Task: estimate the DFT-PBEsol result for the (100) facet of tetragonal Ti<sub>2</sub>Si in I4/mcm, no. 140 (9.1 Å slab).
Answer: density of states within about 0.2 eV of the Fermi level 0.888 states/eV per atom

Q: What does DFT-PBEsol give for Co2NiGa3 in P-3m1?
A: The net moment is 0.14 μB/atom.

Task: estimate the rMS-RPBEl result for the (11-20) surface of BaIrNiCu in R3m (8.4 Å film).
Answer: work function 3.24 eV

Task: estimate the PET-MAD-S 1.6 (machine-learned potential) result for the (100) surface of AlB2P2As in C2 (5.1 Å film).
Answer: surface energy 1.25 J/m2

Task: estimate the PET-OMat-S (machine-learned potential) result for a neutral missing In atom (V<sub>In</sub>) in tetragonal In<sub>2</sub>CuPd<sub>9</sub> in P4/mmm, no. 123 (relative to the pure elements, supercell of 24 atoms).
Answer: defect formation energy 3.07 eV

Task: estimate the DFT-HSE06 result for monoclinic Cu<sub>4</sub>Au in C2/m, no. 12.
Answer: density of states within about 0.4 eV of the Fermi level 0.216 states/eV per atom

Task: estimate the DFT-HSE06 result for tetragonal Al<sub>2</sub>Nb<sub>3</sub> in P4/mbm, no. 127 (remark: doubtful: it includes the strain energy of another functional's geometry).
Answer: energy of formation -0.38 eV/atom

Task: estimate the DFT-HSE06 result for the (311) surface of fluorite-type PtAl2 in Fm-3m (3.6 Å film) (remark: doubtful: it includes the strain energy of another functional's geometry).
Answer: surface energy 1.79 J/m2